We ran DFT-r2SCAN on IrBa₃N₃ (P6₃/m, #176) and found that its barium 5d density of states at the Fermi energy per eV per barium atom is 0.24, its iridium 5d density of states at the Fermi energy per eV per iridium atom is 0.49 and its nitrogen 2p density of states at the Fermi energy per eV per nitrogen atom is 0.22.